Q: What does r2SCAN+rVV10 give for a Pca2_1 HfO2 (101) slab in vacuum (8 cation layers) (polar axis: c, biaxial strain: -1.5%, adsorbates: none, face labels: by as-cut polarization) (remark: not checked against measurements; the film left that phase as it relaxed, and what it became depends on the search)?
A: The average bond length of 2-fold coordinated O at the negative polar surface is 1.98 Å, the average partial charge (Bader) of O with cation coordination number 2 at the negative polar surface is -1.23 e, the average bond length of 3-fold coordinated O at the negative polar surface is 2.10 Å and the average partial charge (Bader) of O with cation coordination number 3 at the negative polar surface is -1.30 e.

Task: estimate the r2SCAN+rVV10 result for an isolated slab with 8 metal-atom layers built from bulk P42/nmc Hf0.5Zr0.5O2 in the (112) orientation ((hkl) in the 3.6 × 3.6 × 5.2 Å cell setting, Hf/Zr ordered in alternate planes, in-plane ε_xx = ε_yy = -1.5%, no adsorbates) (remark: not checked against measurements).
Answer: average bond length of 2-fold coordinated O at the surface with the lower vacuum level 2.04 Å, average Bader charge of O bonded to 2 cations at the surface with the lower vacuum level -1.27 e, average bond length of 3-fold coordinated O at the surface with the lower vacuum level 2.11 Å and average Bader charge of O bonded to 3 cations at the surface with the lower vacuum level -1.30 e

Task: estimate the r2SCAN+rVV10 result for a Pca2_1 ZrO2 (010) slab in vacuum (6 cation layers) (polar axis: c, biaxial strain: -3%, adsorbates: none) (remark: not checked against measurements).
Answer: average bond length of 2-fold coordinated O at the surface with the lower vacuum level 2.02 Å, average Bader charge of O bonded to 2 cations at the surface with the lower vacuum level -1.27 e, average bond length of 3-fold coordinated O at the surface with the lower vacuum level 2.09 Å, average Bader charge of O bonded to 3 cations at the surface with the lower vacuum level -1.32 e, average bond length of 4-fold coordinated O at the surface with the lower vacuum level 2.20 Å and average Bader charge of O bonded to 4 cations at the surface with the lower vacuum level -1.34 e